crystal & symmetry & functional & result \\
\hline
CuMn2O4 & I41/amd & r²SCAN & ⟨μ$_{spin}$(Mn)⟩ including induced moments 3.49 Bohr magnetons \\
GdCsS$_2$ & P6$_3$/mmc & r2SCAN+rVV10 & ⟨μ$_{spin}$(Gd)⟩ including induced moments 7 Bohr magnetons \\
spinel Ti$_2$CuS$_4$ & - & r²SCAN & ⟨μ$_{spin}$(Ti)⟩ including induced moments 0.37 Bohr magnetons \\
Fr3KCd2F9 & P-3m1 & r²SCAN & ⟨μ$_{spin}$(Cd)⟩ including induced moments 0.17 Bohr magnetons \\
CoCuYBaO$_5$ & P4/nmm & r²SCAN & ⟨μ$_{spin}$(Cu)⟩ including induced moments 0.67 Bohr magnetons; ⟨μ$_{spin}$(Co)⟩ including induced moments 3.53 Bohr magnetons \\
MnSc$_3$C$_3$ & Cmcm & r²SCAN & ⟨μ$_{spin}$(Mn)⟩ including induced moments 1.17 Bohr magnetons \\
MnCs$_2$F$_5$ & P4/mmm & r2SCAN+U & ⟨μ$_{spin}$(Mn)⟩ including induced moments 4 Bohr magnetons \\
MnLaO$_4$ & P2$_1$/c & r2SCAN+U & ⟨μ$_{spin}$(Mn)⟩ including induced moments 2 Bohr magnetons \\
IrCuCa$_2$O$_6$ & C2/m & r²SCAN & ⟨μ$_{spin}$(Cu)⟩ including induced moments 0.84 Bohr magnetons; ⟨μ$_{spin}$(Ir)⟩ including induced moments 2.73 Bohr magnetons \\
VCoMg$_6$O$_8$ & P4/mmm & r²SCAN & ⟨μ$_{spin}$(Co)⟩ including induced moments 2.79 Bohr magnetons; ⟨μ$_{spin}$(V)⟩ including induced moments 2.82 Bohr magnetons \\
CoHPO$_4$·H$_2$O & R$\bar{3}$ & r2SCAN+U & ⟨μ$_{spin}$(Co)⟩ including induced moments 3 Bohr magnetons \\
MnCu$_3$S$_4$ & P$\bar{4}$3m & r²SCAN & ⟨μ$_{spin}$(Mn)⟩ including induced moments 2 Bohr magnetons \\
CrInSe$_3$ & P2$_1$/m & r2SCAN+rVV10 & ⟨μ$_{spin}$(Cr)⟩ including induced moments 3 Bohr magnetons \\
CoK$_4$P$_2$S$_8$ & P$\bar{1}$ & r2SCAN+rVV10 & ⟨μ$_{spin}$(Co)⟩ including induced moments 1 Bohr magnetons \\
Pd$_3$CoO$_6$ & Cmmm & r2SCAN+U & ⟨μ$_{spin}$(Co)⟩ including induced moments 3 Bohr magnetons \\
Ni$_2$CoMo & I$\bar{4}$m2 & r²SCAN & ⟨μ$_{spin}$(Co)⟩ including induced moments 0.85 Bohr magnetons \\
MnTl$_2$NaCl$_6$ & I4/m & r2SCAN+U+rVV10 & ⟨μ$_{spin}$(Mn)⟩ including induced moments 4 Bohr magnetons \\
Y2NiF8 & C2/m & r2SCAN+U & ⟨μ$_{spin}$(Ni)⟩ including induced moments 2 Bohr magnetons \\
VMg$_6$O$_8$ & Fm$\bar{3}$m & r2SCAN+U & ⟨μ$_{spin}$(V)⟩ including induced moments 1 Bohr magnetons \\
PdNiBi$_2$O$_6$ & P2$_1$/c & r2SCAN+U & ⟨μ$_{spin}$(Ni)⟩ including induced moments 2 Bohr magnetons \\
PdCrO4 & I41md & r²SCAN & ⟨μ$_{spin}$(Cr)⟩ including induced moments 2 Bohr magnetons \\
KInVCl6 & P-31c & r2SCAN+U+rVV10 & ⟨μ$_{spin}$(V)⟩ including induced moments 3 Bohr magnetons \\
BaNd$_{2}$CoO$_{5}$ & Immm, #71 & r²SCAN & ⟨μ$_{spin}$(Co)⟩ including induced moments 2.91 Bohr magnetons \\
EuK$_2$Si$_4$O$_{10}$ & P$\bar{1}$ & r2SCAN+U & ⟨μ$_{spin}$(Eu)⟩ including induced moments 6.99 Bohr magnetons \\